Simulation summary

HfV$_{4}$S$_{5}$Se$_{5}$ (P3m1) / PBE+D3(BJ) (remark: doubtful) / magnetic moment: 0.23 μB/atom
trigonal Se / PET-MAD-S 1.6 (machine-learned potential) (remark: doubtful: it includes the strain energy of another functional's geometry) / total energy with respect to the C2/m structure: -196.3 meV/atom
Au$_{2}$Al (P6$_{3}$/mmc) / LDA (remark: doubtful: it includes the strain energy of another functional's geometry) / formation enthalpy: -0.31 eV atom⁻¹; vs measured: Au2Al (phase not stated): formation enthalpy -25 kcal/mol (298 K)
ZB InP, +2% (001) biaxial strain, out-of-plane dimension fixed / SCAN / E$_{strain}$: 8.399 meV/atom / mean in-plane stress σ$_{∥}$ (positive = tensile): 2.846 GPa
SiGeC$_{2}$ (P$\bar{6}$m2), under biaxial strain of -0.75% in the (10$\bar{1}$0) plane / rev-vdW-DF2 / unit cell dimension c: 6.881 Å / theoretical density: 3.481 g/cm^3 / ⟨d$_{NN}$⟩: 1.823 Å / minimum distance from C to its nearest neighbors: 1.823 Å / longest C bond length in the first coordination shell: 1.828 Å / ε$_{⊥}$ (normal to the (10$\bar{1}$0) plane): 0.255 %
SnSi$_{7}$ (Amm2) / GFN1-xTB (tight binding) / bulk modulus: 80 GPa
TiNbMoAl (F-43m) / GGA-PBE / theoretical density: 6.647 g/cm^3 / ⟨d$_{NN}$⟩: 2.776 Å / lattice parameter along the a axis: 6.411 Å / average Nb-site bond length (8 nearest neighbors): 2.776 Å; vs measured: TiNbMoAl (bcc, Im-3m): density 6.5 g/cm³
MoPb$_{2}$ (I4/mmm) / GGA-PBE / electronic density of states at the Fermi level N(E$_{F}$): 0.701 states/eV per atom / ⟨v$_{F}$⟩: 3.930 10⁵ m/s
Ag$_{2}$Hg (P6/mmm) / PBE+D3(BJ) / D(E) averaged from about 0.2 eV below to about 0.2 eV above E$_{F}$: 0.322 states/eV per atom / G$_{H}$: 15.30 GPa / Young's modulus E in the Hill approximation: 43.44 GPa / elastic stiffness constant C$_{11}$: 127.7 GPa / elastic stiffness constant C$_{12}$: 88.72 GPa / elastic stiffness constant C$_{13}$: 49.90 GPa
Ge$_{3}$Si$_{3}$C$_{2}$ (Pmm2) / PBE+D3(BJ) / calculated energy band gap: 0.00 eV
Co$_{2}$NI (P$\bar{4}$m2) / GGA-PBEsol (remark: doubtful) / formation enthalpy: 0.29 eV atom⁻¹
CdZnSe2 (R3m), +3% biaxial strain in the (0001) plane / GGA-PBEsol (remark: without LO-TO splitting) / top zone-centre optical mode: 208 1/cm